{"compound": "Ca2ScRh4As3 (001)", "space_group": "#115", "system": "As-terminated, with 2 Rh beneath", "method": "DFT (r2SCAN)", "workfunction [eV]": 4.5}
{"compound": "Ca5Ag4Zn (110)", "space_group": "#123", "system": "Ca5Ag4Zn-terminated, with Ca5Ag4Zn beneath", "method": "DFT (r2SCAN)", "workfunction [eV]": 2.9}
{"compound": "LaPS4", "space_group": "#142", "system": "substitutional Zr impurity at the La site, site 8a at 0 0.25 0.38", "method": "r²SCAN+rVV10 with HSE06 band edges", "luminescence band width at 300 K for capture of a hole by the defect with charge 0 [eV]": 0.40}
{"compound": "C2H6CdO6 (100)", "space_group": "#14", "system": "HO2-terminated, with C beneath, from the bulk band edges", "method": "r²SCAN+rVV10", "ionisation energy [eV]": 7.4}
{"compound": "rutile (TiO2)", "system": "substitutional Si impurity at the O site", "method": "r²SCAN with HSE06 band edges", "remark": "further charges may be stable", "E_ZPL (hole capture, initial charge +3) [eV]": 3.23, "Franck–Condon shift for hole capture at charge +3 [eV]": 0.61, "⟨ħω⟩ (h⁺ capture, initial q = +3) [meV]": 85, "S (Huang–Rhys, lower bound) for h⁺ capture at q = +3": 7.1, "classical barrier height Eb for nonradiative h⁺ capture at q = +3 [eV]": 2.81, "vertical emission energy for radiative hole capture by the +3 state [eV]": 2.62}
{"compound": "Zr2Co2In", "space_group": "#127", "system": "Fe at infinite dilution", "method": "DFT (r2SCAN)", "remark": "it replaces Co; with a chemical potential of -0.11 eV for the replaced atom", "solution enthalpy referenced to the pure solute element [eV]": 0.40}
{"compound": "Ag2In2Te3S", "space_group": "C2", "system": "N on S's site", "method": "r²SCAN+rVV10 with HSE06 band edges", "(0/1−) thermodynamic transition level above the valence band edge [eV]": 0.04, "(0/1−) thermodynamic transition level below the conduction band edge [eV]": 1.02}
{"compound": "La3AgSiS7", "space_group": "#173", "system": "Ag on the La site", "method": "r²SCAN with HSE06 band edges", "(1−/2−) thermodynamic transition level above the valence band edge [eV]": 1.08, "(1−/2−) thermodynamic transition level below the conduction band edge [eV]": 1.72}
{"compound": "beta-SiC", "system": "interstitial Na atom", "method": "hybrid DFT (HSE06)", "(1+/0) thermodynamic transition level below the conduction band edge [eV]": 0.04}
{"compound": "ordered Mg0.125Zn0.875O", "space_group": "#8", "system": "neutral missing O atom, site 4b at 0.44 0.25 0.5, O-rich", "method": "DFT (r2SCAN)", "ΔEf [eV]": 4.1}
{"compound": "Sr2Ag(AsO4)2 (010)", "space_group": "#12", "system": "terminated by a half layer of O, with Sr2AgAs2O4 beneath, from the bulk band edges", "method": "DFT (r2SCAN)", "electron affinity [eV]": 6.0}
{"compound": "Co1.5Fe0.5MnAl", "space_group": "#225", "system": "randomly substituted solid solution", "method": "DFT (r2SCAN)", "average magnitude of the local Co spin moment (atomic spheres) [μB]": 1.18, "average magnitude of the local Fe spin moment (atomic spheres) [μB]": 2.70, "average magnitude of the local Mn spin moment (atomic spheres) [μB]": 3.05, "average magnitude of the local Al spin moment (atomic spheres) [μB]": 0.11}
{"compound": "Na3In(PO4)2 (001)", "space_group": "#12", "system": "terminated by a half layer of Na, with O beneath", "method": "DFT (r2SCAN)", "scalar surface stress ½ Tr f (positive if tensile) [N/m]": 0.3}
{"compound": "Sc9Mg3O2 (10-10)", "space_group": "#164", "system": "terminated by 2 Sc, with ScMgO, 2 Sc and ScMgO beneath", "method": "DFT (r2SCAN)", "workfunction [eV]": 3.4}
{"compound": "SrZrF6 (201)", "space_group": "#67", "system": "terminated by 2 F, with 2 F and 2 F beneath", "method": "DFT (r2SCAN)", "E − E_VBM of occupied surface states [eV]": 0.46, "scalar surface stress ½ Tr f (positive if tensile) [N/m]": 1.7}
{"compound": "Y0.5Sr0.5B6", "space_group": "Pm-3m", "system": "random alloy", "method": "DFT (r2SCAN)", "volume [Å^3/atom]": 10}
{"compound": "DyFeO3 (121)", "space_group": "#62", "system": "O-terminated, with 2 O, O and O beneath, from the bulk band edges", "method": "hybrid DFT (HSE06)", "remark": "4f levels left out", "ionisation energy [eV]": 7.2}
{"compound": "A7 Sb", "system": "Ge at infinite dilution", "method": "r²SCAN+rVV10", "remark": "it replaces Sb", "solution enthalpy referenced to the pure solute element [eV]": 0.26, "enthalpy of dissolution per solute atom at saturation [eV]": 0.26, "relaxation volume ΔV_rel [Å³ per solute atom]": -11.6}
{"compound": "Co2NiIrAl4", "space_group": "#166", "method": "DFT (r2SCAN)", "volume [Å^3/atom]": 12}
{"compound": "Ba2NH", "space_group": "#166", "system": "missing N atom, in the growth that favours it most", "method": "r²SCAN with HSE06 band edges", "remark": "further charges may be stable", "E_form (EF at midgap) [eV]": -0.55}
{"compound": "monoclinic HfO2", "system": "Ba-Sc pair (Ba_Hf–Sc_Hf)", "method": "hybrid DFT (HSE06)", "defect magnetic moment μ in the q = -3 state [μB]": 0}
{"compound": "ordered Sr0.75Ca0.25HfO3", "space_group": "#6", "system": "substitutional Al impurity at the Hf site, site 2c at 0.99 0.25 0.47", "method": "r²SCAN with HSE06 band edges", "zero-phonon line for electron capture in charge state 0 [eV]": 4.72, "dFC (electron capture, initial charge state 0) [eV]": 1.22, "⟨ħω⟩ (e⁻ capture, initial q = 0) [meV]": 55, "lower bound on the Huang–Rhys factor S for electron capture in charge state 0": 22.2, "classical electron capture barrier for charge state 0 [eV]": 2.50, "emission peak energy for radiative electron capture in charge state 0 [eV]": 3.50}
{"compound": "LaMgPdGe2 (001)", "space_group": "#119", "system": "terminated by a half layer of La, with Ge beneath", "method": "DFT (r2SCAN)", "γ_surf [J/m2]": 1.4}
{"compound": "V2O5", "space_group": "#63", "system": "substitutional Mo impurity at the vanadium site", "method": "r²SCAN+rVV10 with HSE06 band edges", "E_ZPL (hole capture, initial charge 0) [eV]": 2.79, "Franck–Condon shift for hole capture at charge 0 [eV]": 0.33, "⟨ħω⟩ (h⁺ capture, initial q = 0) [meV]": 84, "S (Huang–Rhys, lower bound) for h⁺ capture at q = 0": 3.9, "classical barrier height Eb for nonradiative h⁺ capture at q = 0 [eV]": 4.62, "vertical emission energy for radiative hole capture by the 0 state [eV]": 2.47}